DFT results

binary-encounter-Bethe (BEB) theory on Hartree-Fock orbitals with an ωB97M-V threshold run on gaseous TaCl4(OSiH3), name: tetrachloro(siloxo)tantalum (remark: not checked against measurements; Hartree-Fock's electronic state may differ from DFT's) finished: Maxwell-averaged electron ionisation rate coefficient ⟨σv⟩ at Te = 2 eV = 2.4e-16 m³/s, Maxwell-averaged electron ionisation rate coefficient ⟨σv⟩ at Te = 3 eV = 2.7e-15 m³/s, Maxwell-averaged electron ionisation rate coefficient ⟨σv⟩ at Te = 5 eV = 2.2e-14 m³/s, Maxwell-averaged electron ionisation rate coefficient ⟨σv⟩ at Te = 10 eV = 1.3e-13 m³/s